Computed values

r²SCAN predicts that Ba1 O8 Pt1 V2 (#147) (at 300 kelvin) has a κ_L along a of 2.5 W/m-K, a lattice thermal conductivity along [010] of 2.5 W/m-K and a lattice thermal conductivity along [001] of 2.0 W/m-K.
r²SCAN gives BaPd2P2 (P4/mmm) an EPC constant λ of 0.33, a percentage of the electron-phonon coupling constant λ from the three lowest branches of 27 %, a SC transition temperature (Tc) of 0.00 K, an anisotropic superconducting transition temperature of 0.00 K, an electronic heat capacity coefficient renormalised by electron-phonon coupling of 3.1 mJ/(K² mol of formula units) and a N(E_F) for both spins of 0.20 per eV per atom.
HSE06 gives CuC10N4H4S4Cl2 (#2) an ε_∞ of 4.02, a refractive index n of 2.01, a linear birefringence of 0.697, a sub-gap reflectivity R of 0.112 and an α_e of 39.9 Å³ per formula unit.
HSE06 gives B1 F9 Sn3 (#14) an ε_∞ of 2.80, a refractive index n of 1.67, a linear birefringence of 0.020, a sub-gap reflectivity R of 0.063 and an α_e of 17.5 Å³ per formula unit.
r²SCAN and r²SCAN+rVV10 predicts that B1 strontium selenide has a total (electronic + ionic) dielectric constant of 10.2. Measurements on SrSe (Fm-3m) find a static permittivity of 8.5.
r²SCAN gives CaCr2O7 (P21) a Fröhlich coupling constant α for holes of 12.1 and an average LO phonon energy of 46 meV.
r²SCAN predicts that magnesium tantalate (MgTa2O6) (#150) has a phonon cut-off frequency ν_max of 892 cm^-1, an arithmetic mean of the phonon frequencies of 392 cm^-1, a first-moment Debye temperature of 752 K, a largest phonon DOS gap of 114 cm^-1, a phonon zero-point energy E_ZP of 72.9 meV/atom and an isochoric specific heat capacity (298 K) of 0.342 J/(g K).
r²SCAN + spin-orbit coupling gives Cu1 K2 S4 V1 (#70) (remark: The undoped crystal's own electrons and holes change the coefficient by 10 μV/K or more up to 10¹⁸ per cm³ at 900 K, and the second set's often at heavier doping and lower temperature too. Those values hang on the gap, and on giving electrons and holes the same relaxation time. r2SCAN usually makes a gap too narrow. HSE06 gives these bands a gap of 2.29 eV) an undoped Seebeck coefficient at 900 K of 304 uV/K.
r²SCAN predicts that O11 P3 Ru1 Si1 (#167) (at 300 kelvin) has an intragrain lattice thermal conductivity along a for a grain size of 100 nm of 3.2 W/m-K, a single-grain lattice thermal conductivity κ_l (b axis, 100 nm grain) of 3.2 W/m-K and a lattice contribution to the thermal conductivity along c within one grain of size 100 nm of 3.6 W/m-K.
r²SCAN+U predicts that Ni4 O8 Sr1 (#166) has an axial strain ε_a (%) at a volume strain of 1% of 0.22 and a Δc/c_0 in percent at a ΔV/V_0 of 1% of 0.56.
r²SCAN predicts that Ir4 Si5 (#11) (at 300 kelvin) (remark: metallic, and in good metals electrons carry most of the heat; the lattice part leaves out scattering by electrons, so may be too high) has an electronic thermal conductivity from the Wiedemann–Franz law at 300 K of 24 W/m-K, a κ_L along a of 8.9 W/m-K, a lattice thermal conductivity along [010] of 7.2 W/m-K and a lattice thermal conductivity along [001] of 8.1 W/m-K.
HSE06 predicts that ZnScInSe3 (Cmcm) has an ε_∞ of 8.59, a refractive index n of 2.93, a linear birefringence of 0.020, a sub-gap reflectivity R of 0.241 and an α_e of 24.7 Å³ per formula unit.